According to DSH, a Fe substitutional on Al in monoclinic AlNbO4 (doped with 12.5% iron) has a theoretical largest spacing between adjacent energy levels near the Fermi level of 4.504 eV, a theoretical gap between the highest occupied and lowest unoccupied levels of 4.504 eV, a M_tot per cell of 3 Bohr magnetons and a largest local spin magnetic moment μ_spin of 2.953 Bohr magnetons.
At the HSE06 level, a (110)-oriented surface of Mg4AgGa5 (space group P4/mmm) (film 6.3 angstroms in thickness) (remark: doubtful: it includes the strain energy of another functional's geometry) shows an E_surf of 0.73 J m⁻².
According to PET-MAD-S 1.6 (machine-learned potential), Tl3In3Ga2C6 (space group Pm) (remark: doubtful: the cell and its end members may not have kept one structure) has an E_mix (ref. In3Ga5C6 and Tl5In3C6, both Pm) of 48.27 meV/atom.
At the r2SCAN+D3(BJ) level, a (100)-oriented surface of RbLiWO4 (space group I-4) (film 5.8 angstroms in thickness) shows a conduction band minimum below the vacuum level of 1.42 eV.
At the HSE06 level, neutral H at an interstitial site in Si6Ge5Sn (space group P-4m2) (periodic cell with 24 atoms) shows a theoretical gap between the highest occupied and lowest unoccupied levels of 0.000 eV.
According to PBEsol, a (11-20)-oriented surface of Y3Sc2 (space group R-3m) (film 5.1 angstroms in thickness) has an E_surf of 1.23 J m⁻².
According to r2SCAN, the (010) surface of Tl2Cu2HfSe4 (space group C2/m) (3.8 Å film) has a conduction band minimum below the vacuum level of 3.95 eV.
According to DD-r2SCANH, a neutral Sb vacancy defect in tetragonal Na3SbS4 (space group P-421c) (periodic cell with 32 atoms) has a theoretical largest spacing between adjacent energy levels near the Fermi level of 2.102 eV, a theoretical gap between the highest occupied and lowest unoccupied levels of 2.102 eV, a M_tot per cell of 3 Bohr magnetons and a largest local spin magnetic moment μ_spin of 0.518 Bohr magnetons.
At the r2SCAN level, MnFeAu4Ag12 (space group P-1) (remark: doubtful: it includes the strain energy of another functional's geometry) shows a formation energy from the elements of 0.00 eV atom⁻¹.
At the HSEsol level, A15 Mo3Ir shows a DOS near E_F (about ±0.4 eV) of 0.885 states/eV per atom.
At the HSE06 level, neutral H at an interstitial site in LaNiO6At (space group P312) (27-atom host supercell, chemical potentials taken from the elemental phases) (remark: doubtful: it includes the strain energy of another functional's geometry) shows a defect formation energy of 2.43 eV.
According to r2SCAN, a neutral O vacancy defect (next to 2 Al) in Ca2AlO4 (space group I4/mmm) (periodic cell with 35 atoms) has a DOS near E_F (about ±0.4 eV) of 0.576 states/eV per atom.